HISS gives C on O's site in monoclinic HfO2 (P21/c) (on the O site with 3 Hf neighbours at a mean 2.08 Å, net spin 0 μB at charge +2 and 1 μB at charge +1, in a metastable form at charge +2) (remark: one charge is never the lowest (negative U); the spin is unsure; a lower electronic state was found; such values missed their lab check) an emission bandwidth at 0 K for electron capture by a center of charge +2 of 0.57 eV.